Simulation summary

Calculations on Hf3Zn5 (space group Cmcm) with r2SCAN yield a real permittivity ε′ at 633 nm of -6.7 and an ε″(633 nm) of 15.
Calculations on the V-Pd-Cu compound VPdCu (space group P4/nmm, #129) with r2SCAN yield a real permittivity ε′ at 633 nm of -1.2 and an ε″(633 nm) of 30.
Calculations on the Ca-Ag compound CaAg12 (space group I4/mmm, #139) with r2SCAN yield a real permittivity ε′ at 633 nm of -17 and an ε″(633 nm) of 3.8.
Calculations on the Sc-Pd-Au-Ga compound Sc4Pd2AuGa (space group R-3m, #166) with r2SCAN yield a real permittivity ε′ at 633 nm of -1.6 and an ε″(633 nm) of 8.1.
Calculations on Zr4CAs2N (space group P-3m1, #164) with r2SCAN yield a real permittivity ε′ at 633 nm of 3.6 and an ε″(633 nm) of 16.
Calculations on the Ti-Ni-Ir-Al compound Ti3Ni2IrAl3 (space group P-62m, #189) with r2SCAN yield a real permittivity ε′ at 633 nm of 5.9 and an ε″(633 nm) of 28.
Calculations on the Y-Mg-Sn compound Y2MgSn9 (space group P4/mmm, #123) with r2SCAN yield a real permittivity ε′ at 633 nm of -29 and an ε″(633 nm) of 24.
Calculations on BaSrGaGe (space group Amm2) with r2SCAN yield a real permittivity ε′ at 633 nm of 8.1 and an ε″(633 nm) of 14.
With r2SCAN, we obtain for Y3Cu2Au (space group P4/mmm) a real permittivity ε′ at 633 nm of -4.0 and an ε″(633 nm) of 5.8.
With r2SCAN, we obtain for the V-W-Ru compound V5WRu2 (space group I4/mmm, #139) a real permittivity ε′ at 633 nm of 7.7 and an ε″(633 nm) of 29.
Calculations on the Sr-Zn-Sn compound SrZn2Sn2 (space group P4/nmm, #129) with r2SCAN yield a real permittivity ε′ at 633 nm of 11 and an ε″(633 nm) of 25.
With r2SCAN, we obtain for L12 LuAl3 a real permittivity ε′ at 633 nm of 6.9 and an ε″(633 nm) of 35.
With r2SCAN, we obtain for the yttrium palladium indium silicide Y2Pd4InSi3 (space group P-4m2, #115) a real permittivity ε′ at 633 nm of -5.0 and an ε″(633 nm) of 12.
Calculations on the Zn-Ga-Al compound Zn2Ga7Al2 (space group C2/m, #12) with r2SCAN yield a real permittivity ε′ at 633 nm of -47 and an ε″(633 nm) of 31.
With r2SCAN, we obtain for the Ti-Ir-Ga compound Ti6IrGa (space group Pm-3, #200) a real permittivity ε′ at 633 nm of -4.6 and an ε″(633 nm) of 25.
Calculations on ordered LaCuSn0.5Si0.5 (space group P-6m2, #187) with r2SCAN yield a real permittivity ε′ at 633 nm of 1.5 and an ε″(633 nm) of 14.
Calculations on the Pd-Au compound Pd3Au5 (space group Cmmm, #65) with r2SCAN yield a real permittivity ε′ at 633 nm of -6.2 and an ε″(633 nm) of 16.
Calculations on the calcium platinum phosphide Ca2PtP2 (space group C2/m, #12) with r2SCAN yield a real permittivity ε′ at 633 nm of 5.1 and an ε″(633 nm) of 10.
Calculations on the Ta-Rh-Ir compound Ta4Rh5Ir (space group P-1, #2) with r2SCAN yield a real permittivity ε′ at 633 nm of 4.4 and an ε″(633 nm) of 30.
With r2SCAN, we obtain for the Ca-Y-Cu compound CaYCu2 (space group Fm-3m, #225) a real permittivity ε′ at 633 nm of -1.6 and an ε″(633 nm) of 6.1.
Calculations on the Hf-Co-Zn compound Hf3Co2Zn3 (space group P-62m, #189) with r2SCAN yield a real permittivity ε′ at 633 nm of 0.25 and an ε″(633 nm) of 21.
Calculations on the La-Ir-In compound La3IrIn (space group P21/m, #11) with r2SCAN yield a real permittivity ε′ at 633 nm of -1.3 and an ε″(633 nm) of 21.
Calculations on ZrPt5Ga (space group P4/mmm) with r2SCAN yield a real permittivity ε′ at 633 nm of 26 and an ε″(633 nm) of 37.
Calculations on the Ta-Mo compound TaMo2 (space group I4/mmm, #139) with r2SCAN yield a real permittivity ε′ at 633 nm of -0.03 and an ε″(633 nm) of 25.